rev-vdW-DF2 on r²SCAN+rVV10 geometries run on borophosphosilicate glass with a 3:2:14 molar ratio of boron to phosphorus to silicon (model composition Si₂₈B₆P₄O₇₅), reaction B-O + HCl → B-Cl + H-O of one molecule with one B-O bond, at one 1.37 Å bond picked for a low transition state, with the attacked B bonded to 3 O, and the leaving O to 1 B and 1 Si at an angle of 127° to the bond (remark: not checked against measurements; the glass is a bond-switching model) finished: pre-reaction complex (PRC) formation energy from the free gas molecule and the empty glass host = -0.17 eV
r²SCAN+rVV10 run on RuO₄ adsorption complex on Si₀.₅Ge₀.₅(100)-(2x1) at an hydrogen coverage of one atom per dimer atom, coverage 0.82 per nm², intact (remark: the gap nearly closes, so it's sensitive to the cell and method; one random arrangement of the alloy; at best metastable, as a reacted form is lower in r2SCAN+rVV10; a bond of the surface opens) finished: E_def,surf = 2.20 eV, deformation energy of the adsorbate = 3.24 eV, adsorbate-surface interaction energy E_int at the adsorbed geometry = -8.71 eV, change in nonlocal dispersion energy on adsorption = -0.27 eV, adsorption ΔZPE = 0.02 eV, highest adsorbate harmonic frequency = 969 cm⁻¹